Simulation summary

compound & case & functional & remark & energy of the transition state relative to the gas-phase reactant [eV] \\
\hline
the reaction N2H4* → NH2NH* + H* on Ru(0001) precovered with 1.9 chd per nm² & 1.59 nm² cell, chd: 1,3-cyclohexadiene & optB88-vdW//rev-vdW-DF2 & the same calculation in rev-vdW-DF2 missed its lab check on clean surfaces' barriers; any barrier to entering the layer is left out & -0.50 \\
the reaction HCN* → CH* + N* on Ir(111) precovered with 3.9 N per nm² & 1.03 nm² cell & optB88-vdW//rev-vdW-DF2 & the same calculation in rev-vdW-DF2 missed its lab check on clean surfaces' barriers; the barrier may be too high, as the path starts above the reactants' lowest state; the layer rearranges into a higher form than its reference, and a lower one may exist; any barrier to entering the layer is left out & 0.45 \\
the reaction N2H4* → 2 NH2* on Mo(321) precovered with 3.0 (CH3)3CN per nm² & 1.67 nm² cell & RPBE//rev-vdW-DF2 & the layer has a lower arrangement that the search missed; the layer rearranges into a higher form than its reference, and a lower one may exist; the search may have missed a lower arrangement of the layer; any barrier to entering the layer is left out & -0.09 \\
the reaction Rh(acac)(CO)2* → Rh(CH3C(O)CHC(CH2)O)(CO)2* + H* on Rh(111) precovered with 6.4 CH3 per nm² & 1.57 nm² cell, acac: acetylacetonate & RPBE//rev-vdW-DF2 & the barrier may be too high, as the path starts above the reactants' lowest state; any barrier to entering the layer is left out & 2.11 \\
the reaction Si2H6* → 2 SiH3* on Si-terminated tetragonal MoSi2(112) precovered with 16.9 F per nm² & 1.24 nm² cell & r2SCAN+rVV10//rev-vdW-DF2 & the same calculation in rev-vdW-DF2 missed its lab check on clean surfaces' barriers; the layer has a lower arrangement that the search missed; the surface itself rearranges; the layer rearranges into a higher form than its reference, and a lower one may exist; may include a further rebuilding of the surface; only an estimate, as no saddle converged & 3.97 \\
surface reaction SiH$_{4}$* → SiH$_{3}$* + H* on silicon-terminated TaSi$_{2}$(10$\bar{1}$2) precovered with 7.9 CH$_{3}$O/nm² & 1.53 nm² surface supercell & RPBE//rev-vdW-DF2 & the layer has a lower arrangement that the search missed; the surface itself rearranges; counts from the reactant's rearranged layer; the top may be too high, as its layer is in a higher form than the reactant's; the search may have missed a lower arrangement of the layer; may include a further rebuilding of the surface; any barrier to entering the layer is left out & 1.51 \\
reaction TiI4* → TiI3* + I* on Al-terminated γ-TiAl(110) precovered with 3.7 CH3CH(CH2)CH3 per nm² & 1.37 nm² surface supercell & optB88-vdW//rev-vdW-DF2 & the same calculation in rev-vdW-DF2 missed its lab check on clean surfaces' barriers; the surface itself rearranges; the layer rearranges into a higher form than its reference, and a lower one may exist; may include a further rebuilding of the surface; DFT didn't follow the whole path & 0.58 \\